DFT results

Mn1 Pd3 Pt2 [C2] by PBEsol+SOC (remark: not the ground state; doubtful: it includes the strain energy of another functional's geometry) -> formation energy referenced to the C2/m phases of MnPt5 and MnPd5 -31.85 meV atom⁻¹